First-principles data

RPBE on rescaled r²SCAN geometries gives a freestanding 0.75-nm-thick (101)-oriented thin film of tetragonal copper dialuminide (CuAl2) [No. 140] (atomic layers: 12, termination: Al on Cu (both faces), unrelaxed first interlayer spacing: 0.34 Å, temperature: 300 K, current direction: [1-1-1]) (remark: not checked against measurements) a ballistic conductance per unit width G/W of 6.27 G₀/nm, a conductance per unit cross-section in the ballistic limit of 0.636 ×10¹⁵ S/m², a (G_bal/A)/(G_bal/A)_bulk of 0.655 and a CRTA conductivity divided by the bulk value at identical τ of 0.474.
rev-vdW-DF2 on r²SCAN+rVV10 geometries gives one Pb atom on free-standing graphene with a single C vacancy (remark: not checked against measurements) a permeation barrier across the sheet, referenced to the landing site of 5.95 eV.
HSE06 on r²SCAN+rVV10 geometries predicts that an unsupported 2-cation-layer ZrO2 (001) slab cleaved from the tetragonal P42/nmc phase (orientation given for a 3.6 × 3.6 × 5.2 Å bulk cell, each surface carrying 2 adsorbed H2O per 26 Å²) (remark: not checked against measurements; the film left that phase as it relaxed, and what it became depends on the search) has a slab energy in excess of the bulk crystal and free H2O at 0 K, divided by the total area of both surfaces of -0.070 J m-2 and an excess energy over the bulk monoclinic (P21/c) polymorph and free H2O molecules at 0 K of 39.1 meV per cation.
optB88-vdW//rev-vdW-DF2 predicts that the reaction Ti(C6H6)2* → Ti(cyclo[CCHCHCHCHCH])(C6H6)* + H* on Si-terminated C54-TiSi2(111) (remark: the same calculation in rev-vdW-DF2 missed its lab check) has a reaction barrier measured from the adsorbed reactant of 0.70 eV and an apparent activation barrier, referenced to the gas-phase reactant of -0.46 eV.
HSE06 (relaxed in HSE06) gives an interstitial O2 molecule in amorphous In-Zn oxide (In:Zn = 1:2) (at a site beside a void where it rests at charge 0 as a triplet O2 molecule, with O bonded to no metal, and O bonded to Zn at 2.34 Å, Zn at 2.44 Å) (remark: a learned potential made the glass; not checked against measurements, and a related check on crystals missed; one site in one model) a transition level ε(1-/2-) measured down from the CBM of 0.26 eV.
LC-ωPBE-D3(BJ)/SMD//B3LYP-D4 with no outer waters and a literature proton hydration energy gives [Zr(OH)4(H2O)2](aq) + CH3O3S⁻(aq) + H⁺(aq) ⇌ [Zr(CH3O3S)(OH)3(H2O)2](aq) + H2O (ligand, in any protonation state: methanesulfonate) (remark: not checked against measurements, and ωB97M-V/SMD's mean absolute error on binding constants is 8.1 log units) a log K at 25 °C of 8.2.
transition-state theory on optB88-vdW//r²SCAN+rVV10 gives the reaction [C6H5N]H* + Ru(EtCp)2 → [C6H5N]Ru(EtCp)* + EtCpH (Ru(EtCp)2 = bis(ethylcyclopentadienyl)ruthenium) at a full inhibitor layer of aniline (bound by aniline + OH* → C6H6N* + H2O; 3.9 per nm²), less one molecule per cell, on amorphous Ta2O5 surface bearing 4.7 OH groups per nm² (A = 1.27 nm², P = 10 Pa) (remark: not checked against measurements; crowded by its periodic images; one patch of a glass that a learned potential made; the slab has a lower form; with estimated vibrations) a log10(r_net / s⁻¹) per site at 150 °C, competing reactions neglected of -22.7, a log10(r_net / s⁻¹) per site at 250 °C, competing reactions neglected of -18.8 and a log10(r_net / s⁻¹) per site at 350 °C, competing reactions neglected of -16.2.
r²SCAN-D4//ωB97X-D3(BJ) predicts that the gas-phase dissociative electron attachment e⁻ + InMe(tBu) → InMe⁻ + tBu (remark: not checked against measurements) has a 0 K thermochemical limit for the reaction of 0.30 eV.